Calculated properties

Crystal & System & Method & Force pulling the Al back (at 6.7 fs) [eV/Å] & Force pulling the Al back (at 13.94 fs) [eV/Å] & Force pulling the Al back (at 22.16 fs) [eV/Å] & Force pulling the Al back (at 30.9 fs) [eV/Å] & Force pulling the Al back (at 40.14 fs) [eV/Å] & Force pulling the Al back (at 51.67 fs) [eV/Å] \\
\hline
clean NiAl(110) surface after addition of 4.3 Cl/nm² & recoil ejection of Al from the surface, kick along the outward normal to the Al atom, which has 6 Al-Ni, 4 Al-Al and 1 Al-Cl bonds to the surface and lies 1.92 Å below the highest atom, 0.92 nm² cell at 0 K, one trajectory after a recoil of 9.264 eV & r²SCAN molecular dynamics & 2.68 & 4.76 & 2.38 & 1.17 & 0.90 & 0.89 \\